First-principles data

SrPt2As2 (P4/nmm), -1.5% uniaxial strain along [100]; PBE (remark: doubtful: the k-mesh, or the interpolation on it, may be too coarse); density of states within about 0.2 eV of the Fermi level 0.616 states/eV per atom
fcc niobium; PBEsol; density of states within about 0.2 eV of the Fermi level 1.504 states/eV per atom; mean Fermi velocity 4.990 10⁵ m/s
InGaSeTe (P3m1); PBE; density of states within about 0.2 eV of the Fermi level 0.309 states/eV per atom; mean Fermi velocity 6.395 10⁵ m/s
Nb4AsP3 (C2), +2% biaxial strain in the (010) plane; PBE (remark: doubtful); density of states within about 0.2 eV of the Fermi level 0.123 states/eV per atom
Pb5C3Ge2 (P3m1); optB88-vdW; density of states within about 0.2 eV of the Fermi level 0.277 states/eV per atom
ZrVMn (Imma); PBE; density of states within about 0.2 eV of the Fermi level 0.826 states/eV per atom
Bi3Se4 (R-3m), -0.8% uniaxial strain along [11-20]; revPBE+D3(BJ); density of states within about 0.2 eV of the Fermi level 0.390 states/eV per atom
Pt2PdNiSi4 (Pm); AM05; density of states within about 0.2 eV of the Fermi level 0.282 states/eV per atom
ZnNTe3 (C2/m); PBE+D3(BJ); density of states within about 0.2 eV of the Fermi level 0.507 states/eV per atom
B2 NiMn (Pm-3m), at 20 GPa; rSCAN; density of states within about 0.2 eV of the Fermi level 0.540 states/eV per atom; mean Fermi velocity 4.378 10⁵ m/s; spin polarisation near the Fermi level -48.53 %; largest spin moment on one atom 3.624 μB
SbGa2P3 (I-4m2); PBE+SOC; density of states within about 0.2 eV of the Fermi level 0.412 states/eV per atom
NaPt3B (P6/mmm); PBEsol; density of states within about 0.2 eV of the Fermi level 0.301 states/eV per atom